Computed values

| Compound | Space group | Functional | Result |
|---|---|---|---|
| Na3Gd(PO4)2 | P-1 | r2SCAN | magnetic moment on the gadolinium atom 6.87 μB |
| CuMnHfSe4 | Imma | r2SCAN | magnetic moment on the copper atom -0.10 μB; magnetic moment on the manganese atom 4.04 μB; magnetic moment on the hafnium atom 0.04 μB |
| Cs2VF6 | Immm | r2SCAN+U | magnetic moment on the vanadium atom 0.78 μB |
| LiCaMnF₆ | C2/c | r2SCAN+U | magnetic moment on the manganese atom 3.27 μB |
| Ni₂PtAl | P4/mmm | r2SCAN | magnetic moment on the nickel atom 0.49 μB; magnetic moment on the platinum atom 0.11 μB; magnetic moment on the aluminum atom -0.03 μB |
| Co₄PdPt₃ | C2/m | r2SCAN | magnetic moment on the palladium atom 0.30 μB |
| Ba(VO)₂(HSeO₃)₂(SeO₃)₂ | P2₁/c | r2SCAN+U | magnetic moment on the vanadium atom 0.72 μB |
| Sr₂MnNpSe₅ | Cmc2₁ | r2SCAN+rVV10 | magnetic moment on the manganese atom 4.14 μB; magnetic moment on the neptunium atom 3.18 μB |
| RbMnRuAs₂ | I4̄m2 | r2SCAN | magnetic moment on the manganese atom 3.24 μB; magnetic moment on the ruthenium atom -0.28 μB; magnetic moment on the arsenic atom -0.12 μB |
| Ba₂Pt₃RuO₁₂ | R3̄m | r2SCAN | magnetic moment on the ruthenium atom 0.97 μB |
| Ti₄Fe₂Ga₅ | P2/m | r2SCAN | magnetic moment on the iron atom 1.39 μB |
| Rb₂Cu₃AcF₁₂ | R3̄m | r2SCAN | magnetic moment on the copper atom 0.95 μB |